Computed values

[ωB97X-D3(BJ)] gaseous TaMe⁻, quartet, anion of: methyltantalum: stockholder (Hirshfeld) charge on Ta = -0.60 e, methyl ligand charge (Hirshfeld) = -0.40 e, spin population (Hirshfeld) of the tantalum atom = 2.92, spin population on the CH₃ ligand from Hirshfeld analysis = 0.08
[ωB97X-D3(BJ)] gaseous TaMeCl, name: chloro(methyl)tantalum (remark: a ground state's spin is unsure): stockholder (Hirshfeld) charge on Ta = 0.38 e, methyl ligand charge (Hirshfeld) = -0.17 e, stockholder (Hirshfeld) charge on Cl = -0.21 e, spin population (Hirshfeld) of the tantalum atom = 2.88, spin population on the CH₃ ligand from Hirshfeld analysis = 0.07, spin population (Hirshfeld) of the chlorine atom = 0.05
[ωB97X-D3(BJ)] gaseous TaF4(OSiMe3)⁺, doublet, rearranged, cation of: tetrafluoro(trimethylsiloxo)tantalum: stockholder (Hirshfeld) charge on Ta = 1.12 e, lowest Hirshfeld (stockholder) charge at any one fluorine centre = -0.15 e, most positive fluorine Hirshfeld atomic charge = -0.12 e, spin population (Hirshfeld) of the tantalum atom = 0.01, spin population (Hirshfeld) of each fluorine atom = 0.00
[ωB97X-D3(BJ)] gaseous Ta(NtBu)(NH2)3⁺, doublet, cation of: triamido(tert-butylimido)tantalum: stockholder (Hirshfeld) charge on Ta = 0.88 e, Hirshfeld charge q(NtBu) = 0.12 e, least positive Hirshfeld partial charge on an amido (NH2) ligand = 0.00 e, max. Hirshfeld charge per NH2 ligand = 0.01 e, spin population (Hirshfeld) of the tantalum atom = 0.04, Hirshfeld fragment spin of the tert-butylimide ligand = 0.84
[ωB97X-D3(BJ)] gaseous TaO(OMe)⁺, doublet, cation of: methoxooxotantalum: stockholder (Hirshfeld) charge on Ta = 1.19 e, Hirshfeld net atomic charge of the lone O substituent at the central Ta = -0.28 e, methoxo ligand charge (Hirshfeld) = 0.09 e, spin population (Hirshfeld) of the tantalum atom = 1.01, Hirshfeld N_α − N_β for the terminal O on the central Ta = -0.01, Hirshfeld spin population of the methoxide ligand = 0.00
[ωB97X-D3(BJ)] gaseous TaO2H⁺, doublet, rearranged, cation of: hydridodioxotantalum: stockholder (Hirshfeld) charge on Ta = 1.25 e, lowest Hirshfeld (stockholder) charge at any one oxygen centre = -0.27 e, most positive oxygen Hirshfeld atomic charge = -0.24 e, stockholder (Hirshfeld) charge on H = 0.26 e, spin population (Hirshfeld) of the tantalum atom = 1.01, lowest Hirshfeld atomic spin density among the O atoms = -0.01
[ωB97X-D3(BJ)] gaseous Ta(SiH3)F4, name: tetrafluoro(silyl)tantalum: stockholder (Hirshfeld) charge on Ta = 0.83 e, Hirshfeld (stockholder) charge q on the silyl ligand = 0.00 e, lowest Hirshfeld (stockholder) charge at any one fluorine centre = -0.22 e, most positive fluorine Hirshfeld atomic charge = -0.20 e
[ωB97X-D3(BJ)] gaseous TaF5(py), name: pentafluoro(pyridine)tantalum: stockholder (Hirshfeld) charge on Ta = 0.86 e, lowest Hirshfeld (stockholder) charge at any one fluorine centre = -0.24 e, most positive fluorine Hirshfeld atomic charge = -0.21 e, Hirshfeld charge on the pyridine ligand = 0.32 e
[ωB97X-D3(BJ)] gaseous TaCl4Br, name: bromotetrachlorotantalum: stockholder (Hirshfeld) charge on Ta = 0.58 e, lowest Hirshfeld (stockholder) charge at any one chlorine centre = -0.16 e, most positive chlorine Hirshfeld atomic charge = -0.10 e, stockholder (Hirshfeld) charge on Br = -0.07 e
[ωB97X-D3(BJ)] gaseous Ta(NtBu)(NEt2)3, name: (tert-butylimido)tris(diethylamido)tantalum (TBTDET): stockholder (Hirshfeld) charge on Ta = 0.66 e, Hirshfeld charge q(NtBu) = -0.29 e, least positive Hirshfeld charge on one diethylamido ligand = -0.13 e, most positive Hirshfeld charge on one diethylamido ligand = -0.11 e
[ωB97X-D3(BJ)] gaseous TaMe5, name: pentamethyltantalum: stockholder (Hirshfeld) charge on Ta = 0.73 e, least positive q_Hirshfeld on one Me ligand = -0.15 e, maximum Hirshfeld charge on a single methyl ligand = -0.12 e
[ωB97X-D3(BJ)] gaseous TaCl⁻, quartet, anion of: tantalum monochloride: stockholder (Hirshfeld) charge on Ta = -0.57 e, stockholder (Hirshfeld) charge on Cl = -0.43 e, spin population (Hirshfeld) of the tantalum atom = 2.90, spin population (Hirshfeld) of the chlorine atom = 0.10
[ωB97X-D3(BJ)] gaseous TaHF4⁻, doublet, anion of: tetrafluorohydridotantalum: stockholder (Hirshfeld) charge on Ta = 0.48 e, stockholder (Hirshfeld) charge on H = -0.17 e, q_Hirshfeld per F atom = -0.33 e, spin population (Hirshfeld) of the tantalum atom = 0.83, spin population (Hirshfeld) of the hydrogen atom = 0.04, spin population (Hirshfeld) of each fluorine atom = 0.04
[ωB97X-D3(BJ)] gaseous TaF5, name: tantalum pentafluoride: stockholder (Hirshfeld) charge on Ta = 1.04 e, lowest Hirshfeld (stockholder) charge at any one fluorine centre = -0.23 e, most positive fluorine Hirshfeld atomic charge = -0.19 e
[ωB97X-D3(BJ)] gaseous TaF5(NH3)⁻, doublet, anion of: amminepentafluorotantalum: stockholder (Hirshfeld) charge on Ta = 0.51 e, lowest Hirshfeld (stockholder) charge at any one fluorine centre = -0.38 e, most positive fluorine Hirshfeld atomic charge = -0.31 e, partial charge carried by the NH₃ ligand in the Hirshfeld scheme = 0.21 e, spin population (Hirshfeld) of the tantalum atom = 0.79, lowest Hirshfeld atomic spin density among the F atoms = 0.00
[ωB97X-D3(BJ)] gaseous TaI2⁺, triplet, cation of: tantalum diiodide: stockholder (Hirshfeld) charge on Ta = 0.67 e, q_Hirshfeld per I atom = 0.17 e, spin population (Hirshfeld) of the tantalum atom = 1.94, spin population (Hirshfeld) of each iodine atom = 0.03
[ωB97X-D3(BJ)] gaseous TaFCl3⁻, singlet, anion of: trichlorofluorotantalum: stockholder (Hirshfeld) charge on Ta = 0.19 e, stockholder (Hirshfeld) charge on F = -0.27 e, q_Hirshfeld per Cl atom = -0.31 e
[ωB97X-D3(BJ)] gaseous TaF⁻, quartet, anion of: tantalum monofluoride: stockholder (Hirshfeld) charge on Ta = -0.68 e, stockholder (Hirshfeld) charge on F = -0.32 e, spin population (Hirshfeld) of the tantalum atom = 2.96, spin population (Hirshfeld) of the fluorine atom = 0.04
[ωB97X-D3(BJ)] gaseous Ta(NtBu)F⁻, doublet, anion of: (tert-butylimido)fluorotantalum: stockholder (Hirshfeld) charge on Ta = -0.06 e, Hirshfeld charge q(NtBu) = -0.58 e, stockholder (Hirshfeld) charge on F = -0.36 e, spin population (Hirshfeld) of the tantalum atom = 1.02, Hirshfeld fragment spin of the tert-butylimide ligand = -0.02, spin population (Hirshfeld) of the fluorine atom = 0.01
[ωB97X-D3(BJ)] gaseous TaH2F2⁺, singlet, cation of: difluorodihydridotantalum: stockholder (Hirshfeld) charge on Ta = 1.24 e, q_Hirshfeld per H atom = -0.03 e, q_Hirshfeld per F atom = -0.09 e
[ωB97X-D3(BJ)] gaseous Ta(iPr)Cl4⁻, doublet, anion of: tetrachloro(isopropyl)tantalum: stockholder (Hirshfeld) charge on Ta = 0.45 e, q_Hirshfeld(iPr) = -0.27 e, lowest Hirshfeld (stockholder) charge at any one chlorine centre = -0.34 e, most positive chlorine Hirshfeld atomic charge = -0.26 e, spin population (Hirshfeld) of the tantalum atom = 0.78, Hirshfeld spin population on the isopropyl ligand = 0.04
[ωB97X-D3(BJ)] gaseous TaF3, name: tantalum trifluoride: stockholder (Hirshfeld) charge on Ta = 0.61 e, q_Hirshfeld per F atom = -0.20 e
[ωB97X-D3(BJ)] gaseous TaCl2Br3⁺, doublet, rearranged, cation of: tribromodichlorotantalum: stockholder (Hirshfeld) charge on Ta = 0.58 e, lowest Hirshfeld (stockholder) charge at any one chlorine centre = 0.00 e, most positive chlorine Hirshfeld atomic charge = 0.02 e, lowest Hirshfeld (stockholder) charge at any one bromine centre = 0.11 e, most positive bromine Hirshfeld atomic charge = 0.15 e, spin population (Hirshfeld) of the tantalum atom = 0.01
[ωB97X-D3(BJ)] gaseous TaO(NH2)2⁺, singlet, cation of: diamidooxotantalum: stockholder (Hirshfeld) charge on Ta = 1.17 e, stockholder (Hirshfeld) charge on O = -0.30 e, net charge of each amido ligand from Hirshfeld population analysis = 0.06 e